{"compound": "hydrogenated amorphous silicon carbide (a-SiC:H, 42 at.% H, Si₄₀C₄₄H₆₀ cell)", "system": "reaction Si-C + HF → Si-F + H-C of one molecule with one Si-C bond, one reaction site selected for a low transition state, bond length 1.9 Å, 4 C on the attacked Si, 4 Si on the leaving C, angles to that bond at C of 84°, 104° and 136°", "method": "transition-state theory on r2SCAN+rVV10", "remark": "not checked against measurements; the glass is a bond-switching model; no tunnelling or back reaction", "log10 of the prefactor in s⁻¹ (including the zero-point term, 900 °C)": 12.0}
{"compound": "boron nitride", "space_group": "F4̄3m", "system": "intrinsic-type stacking fault on the (111) plane, ε∥ = +2% (biaxial, in-plane, tension positive)", "method": "r2SCAN", "remark": "not checked against measurements", "fault energy [mJ/m²]": 261}
{"compound": "Ti₈C₅", "space_group": "R3̄m", "method": "optB88-vdW//rev-vdW-DF2", "remark": "not checked against measurements", "harmonic enthalpy of formation at 298 K [eV/atom]": -0.815}
{"compound": "free pair of neutral magnesium and hafnium atoms", "system": "lowest-energy electronic solution found, head-on encounter, energy as ECM", "method": "scalar-relativistic ωB97M-V", "remark": "not checked against measurements; lacks spin-orbit coupling, which matters here", "distance of closest approach (at 1 eV) [Å]": 2.346, "distance of closest approach (at 3 eV) [Å]": 2.068, "distance of closest approach (at 10 eV) [Å]": 1.661, "distance of closest approach (at 30 eV) [Å]": 1.330, "distance of closest approach (at 100 eV) [Å]": 1.018}
{"compound": "heavily carbon-doped InP (F-43m, 1.2×10²¹ dopant atoms/cm³ on 6.25% of the phosphorus sites)", "system": "periodic doping, neutral charge state, lattice vectors held at pristine r2SCAN+rVV10 values, SOC off", "method": "TASK on r2SCAN geometries", "remark": "not checked against measurements", "number of free holes per dopant": 1}
{"compound": "Si(100)-(2×1), with one OH and one H on each dimer, and every OH on the same side of the row", "system": "recoil ejection of H from the surface, kick along the outward normal to the H atom, which has 1 H-O bond to the surface and is outermost, 1.18 nm² cell at 0 K, one trajectory after a recoil of 5.482 eV", "method": "r2SCAN molecular dynamics", "kinetic energy of the H along the normal (at 1.75 fs) [eV]": 3.74, "kinetic energy of the H along the normal (at 4.09 fs) [eV]": 1.30, "kinetic energy of the H along the normal (at 8.78 fs) [eV]": 0.32, "kinetic energy of the H along the normal (at 16.12 fs) [eV]": 0.21, "kinetic energy of the H along the normal (at 24.48 fs) [eV]": 0.19}
{"compound": "gas-phase reaction Ge(OiPr)2 → Ge(OH)(OiPr) + propene", "method": "ωB97M-V//PBE0-D3(BJ)", "remark": "not checked against measurements", "reaction enthalpy at 298 K [kJ/mol]": 59.7, "Gibbs energy of reaction at 298 K and 1 bar [kJ/mol]": 7, "Gibbs energy of reaction at 500 K and 1 bar [kJ/mol]": -31, "Gibbs energy of reaction at 700 K and 1 bar [kJ/mol]": -68}
{"compound": "wurtzite AlN with 16.7% Mg and 8.33% Ta on the cation sublattice", "system": "(0001) thin film under -3% biaxial strain, one quasirandom Al₃₆Mg₈Ta₄N₄₈ supercell", "method": "PBEsol", "remark": "not checked against measurements", "longitudinal sound speed along c at open circuit [km/s]": 9.28}
{"compound": "gas-phase reaction AlH(NMe2)2 → Al(NMe2)2 + H", "method": "a collision-limit estimate on PBE0-D3(BJ)", "remark": "not checked against measurements", "log10 of an upper bound on the high-pressure rate constant in s⁻¹ (200 °C)": -21.3, "log10 of an upper bound on the high-pressure rate constant in s⁻¹ (300 °C)": -14.7, "log10 of an upper bound on the high-pressure rate constant in s⁻¹ (400 °C)": -10.0}
{"compound": "copper", "space_group": "Fm3̄m", "system": "Mo_Cu–S_Cu defect pair, 108-site supercell, pair separation 2.38 Å, lattice-site separation 2.53 Å, 4 common host neighbors", "method": "PBEsol on rescaled r2SCAN geometries", "remark": "the same calculation in r2SCAN missed its lab check on indium's pairs in Cu and Ag; the interaction reaches far, so further shells and periodic images may matter", "binding energy (positive if they attract) [eV]": 0.340}
{"compound": "protolytic elimination of HBr from NbBr₅ + HCl to form NbBr₄Cl in the gas phase", "method": "ωB97X-D3(BJ)", "Nb-Cl distance (new bond in the first product) [Å]": 2.30, "Nb-Cl Mayer bond order (new bond in the first product)": 1.14, "Hirshfeld charge on the Nb in the first product [e]": 0.63, "H-Br distance (new bond in the second product) [Å]": 1.42, "H-Br Mayer bond order (new bond in the second product)": 0.99}
{"compound": "densified glassy SiO₂", "system": "one NO molecule, energetically preferred site in one glass model, centered 2.85 Å from the nearest atom of the unperturbed network, closest approach N–O at 2.70 Å, guest at rest", "method": "r2SCAN+rVV10", "remark": "the glass is a bond-switching model; the search can miss sites where the gas takes an electron or reacts", "Bader charge of the molecule [e]": -0.03, "share of the free molecule's spin that stays on it": 0.99, "bond length in the molecule [Å]": 1.168, "largest displacement of an atom of the glass [Å]": 0.04, "strain energy of the glass [eV]": 0.01}
{"compound": "4H-carborundum", "space_group": "P6₃mc", "system": "defect pair of a phosphorus-on-silicon substitution and the silicon vacancy (P_Si–V_Si), 4H, charge state -1, S = 1, Si(h) and Si(k) sites, approx. Cs symmetry", "method": "DD-PBE0 on HSE06 geometries", "remark": "such values missed their lab check; not corrected for spin contamination", "zero-field splitting D (spin-spin part only) [MHz]": 1818, "size of the zero-field splitting E (spin-spin part only) [MHz]": 292}
{"compound": "free pair of neutral neon and hafnium atoms", "system": "zero of energy at infinitely separated atoms, lowest electronic state obtained", "method": "scalar-relativistic MP2", "remark": "not checked against measurements; lacks spin-orbit coupling, which matters here; less sure, as one determinant describes the pair poorly", "interaction energy (0.8 Å apart) [eV]": 188.9, "interaction energy (0.9 Å apart) [eV]": 117.1}
{"compound": "Pbca-ZrO₂ (antipolar orthorhombic polymorph)", "system": "in-plane lattice fixed to the polar phase's (111) plane at +3% biaxial strain, most stable orientation of this phase", "method": "PBEsol", "remark": "not checked against measurements", "shortest edge of the pseudocubic cell [Å]": 5.099, "middle edge of the pseudocubic cell [Å]": 5.126, "longest edge of the pseudocubic cell [Å]": 5.314}
{"compound": "the reaction Al(CH3)Br* → Al(CH3)* + Br* on Al-terminated Al3Ta(110)", "method": "harmonic transition-state theory on rev-vdW-DF2", "remark": "this method missed its lab check on barriers; the saddle has no imaginary mode on a rigid slab", "log10 of the forward rate constant in s⁻¹ (200 °C)": 8.7, "log10 of the forward rate constant in s⁻¹ (300 °C)": 9.4, "log10 of the forward rate constant in s⁻¹ (400 °C)": 9.9, "log10 of the backward rate constant in s⁻¹ (300 °C, per site at unit coverages)": 12.3}